DFT results

clean p(2×2)-reconstructed Ge(100) surface with buckled dimers, etch step CF4(g) → CF3 (on 1 Ge) + F (on 1 Ge) (CF4 breaking its C-F bond), periodic surface cell, 1.28 nm² in area
functional: HSE06-D3(BJ)//r2SCAN+rVV10
remark: not checked against measurements
reaction energy of the same dissociation from separated reactants to the lowest-energy product found (bonding may differ from the equation): -1.45 eV

monolayer h-BN, etch step F2(g) → F (near the surface, with no covalent bond to it) + F (on 1 B) (F2 breaking its F-F bond), simulation box with 1.35 nm² in-plane area
functional: rev-vdW-DF2//r2SCAN+rVV10
remark: not checked against measurements
energy of the same dissociation from the separated reactants to its lowest product found, which may be bonded otherwise than in the equation: -1.25 eV